Calculated properties

compound	symmetry	case	functional	volume [A^3/atom]
orthorhombic Pb$_{2}$S$_{3}$SeSn$_{2}$	Cmmm, #65	+0.5% uniaxial deformation along [001]	HSE06 hybrid DFT	26.2